Computed values

Compound  Space group  Case  Method  Remark  Result
(010)-oriented β-Ga₂O₃ with a hydroxylated surface (terminal OH: 5.8 × 10¹⁴ cm⁻², bridging OH: 5.8 × 10¹⁴ cm⁻²)  -  N atom (in C9H17N2Zr; bonded to 2 C and Zr, and to Ga of the surface) of the adsorbed product of the step O-H* + ZrCp(NMe2)3 → O-Zr(C5H5)(NMe2)2* + HNMe2, θ = 0.73 nm⁻²  HSE06 ΔSCF on r²SCAN+rVV10 geometries  its lab check passed, but had no case like this; the product may have lower forms  N 1s BE (vs. E_vac of the adsorbate-free surface, one-point calibration to experiment) 402.95 eV
diamond (Fd-3m) with Bi on 3.12% of the C sites (5.5×10²¹ cm⁻³)  -  periodic array of neutral dopants, at the undoped r2SCAN lattice, no spin-orbit coupling  HSE06 on r²SCAN geometries  this method missed its lab check; dopant states pin the Fermi level, so the carrier count is an estimate  electron effective mass from the plasma frequency (undoped host, rigid bands, same n) 0.387 m0; unscreened plasma energy of the undoped host in the rigid-band approximation at the same electron concentration 1.47 eV
InGaZnO₄ with an amorphous structure  -  O atom (bonded to 2 Ga and 1 Zn; 3.02 Å from the defect) at an O vacancy (charge +2; the missing O was bonded to 1 In, 1 Ga and 2 Zn; nearest metals Zn at 1.9 Å, Ga at 2.0 Å, Zn at 2.4 Å, In at 2.5 Å and Ga at 3.2 Å)  LAK on r²SCAN geometries  such values missed their lab check; a learned potential made the glass  ¹⁷O quadrupolar coupling constant C_Q 5.86 MHz
MgO  -  Ni_Mg defect, total magnetic moment 2 μB for q = 0 and 1 μB for q = -1  DD-r²SCAN + one-dimensional multiphonon theory with HSE06 coupling  such values missed their lab check badly, and real capture can be far faster  electron capture cross-section σn at room temperature via direct multiphonon emission, defect charge q = 0 before capture 4.4e-16 cm²
a bilayer of ZrSSe (Se-Zr-S from the bottom) on GaSe in AbbA BaC stacking  -  sites lettered from the bottom, anions in capitals, strained to a common lattice  rev-vdW-DF2  not checked against measurements; sensitive to the choice of valence shells  vdW gap d_vdW (atomic plane to atomic plane) 3.203 angstrom
aqueous-phase reaction between Si(OH)₂(CH₃)₂ and HF forming CH₄ and SiF(OH)₂(CH₃)  -  solutes in molecular (undissociated) form, 1 M in pure water, implicit solvation only  ωB97M-V/SMD//B3LYP-D4  checked against only a few measurements; the continuum hydrates HF too weakly  Gibbs free energy change for the reaction at 25 °C -144.6 kJ/mol; electronic reaction energy ΔE -142.4 kJ/mol
SiC  P63mc  V on Si's site at the Si core of the Frank partial of vacancy type, 4H polytype, Burgers vector 1/4[0001], line along ⟨11-20⟩, fault plane (0001), lowest core structure found, one defect per 12.3 Å of line  HSE06 on r²SCAN geometries  the same calculation in r2SCAN missed its lab check in Si  binding energy to the dislocation (positive = attractive) at a Fermi level 0.59 eV above the VBM 1.12 eV; binding energy to the dislocation (positive = attractive) at a Fermi level 2.27 eV above the VBM 1.30 eV
HfO₂(1̄11) (monoclinic, clean surface)  -  band of the symmetric Si-Cl stretch of Cl bonded to Si (mixed with the Si-Cl stretch of Cl bonded to Hf and Si; one mode per cell) at the reacting site after the step SiCl4 → SiCl3* + Cl*, computational cell 1.3 nm² in area  r²SCAN+rVV10  not checked against measurements; the product may have lower forms  surface-normal component of the infrared intensity per cell 22 km/mol